First-principles data

* C2 Si1 W1 (space group P6<sub>3</sub>mc, #186): SevenNet-l3i5 (machine-learned potential) elastic modulus C<sub>44</sub> 51.92 GPa, VRH Poisson's ratio 0.370, isotropic aggregate V<sub>P</sub> 6.854 km/s, speed of sound (shear waves, polycrystal) 3.116 km/s, Debye temperature from elastic constants 464.0 K
* Al8 As3 P1 Sb4 (space group R3m, #160): MACE-MPA-0 (machine-learned potential) elastic modulus C<sub>44</sub> 25.38 GPa, highest phonon frequency at q = 0 for the cell used in the calculation 373.3 1/cm, alloy formation enthalpy from the R3m parent compounds Al<sub>2</sub>AsSb and Al<sub>2</sub>PSb 0.221 meV per atom
* Zr2OsCu (space group P4/mmm): MACE-MPA-0 (machine-learned potential) elastic modulus C<sub>44</sub> 57.17 GPa, VRH Poisson's ratio 0.348, isotropic aggregate V<sub>P</sub> 4.691 km/s, speed of sound (shear waves, polycrystal) 2.265 km/s, Debye temperature from elastic constants 290.7 K
* Al4 Ga1 P5 (space group R3m, #160): PET-OMAD-S (machine-learned potential) elastic modulus C<sub>44</sub> 37.92 GPa, VRH Poisson's ratio 0.276, empirically estimated Vickers hardness 6.522 GPa, isotropic aggregate V<sub>P</sub> 7.178 km/s, speed of sound (shear waves, polycrystal) 3.994 km/s, Debye temperature from elastic constants 484.7 K